With rev-vdW-DF2, we obtain for one Rh-for-Si substitution 4.4 Å deep in tetragonal MoSi₂(112) with Si termination a vertical offset of Rh above the highest atoms of the clean substrate of -4.14 Å, an off-center displacement of Rh of 0.23 Å, a Rh–Si nearest-neighbour distance of 2.51 Å, a Rh–Mo nearest-neighbour distance of 2.61 Å, a net Bader charge of Rh of -0.69 e and a maximum atomic displacement d_max in the host of 0.18 Å. Calculations on Rh substituting for one Ni atom at a depth of 4.2 Å in Al/Ni-terminated NiAl(110) with rev-vdW-DF2 yield a vertical offset of Rh above the highest atoms of the clean substrate of -4.14 Å, an off-center displacement of Rh of 0.01 Å, a Rh–Al nearest-neighbour distance of 2.53 Å, a Rh–Ni nearest-neighbour distance of 2.86 Å, a net Bader charge of Rh of -2.50 e and a maximum atomic displacement d_max in the host of 0.07 Å.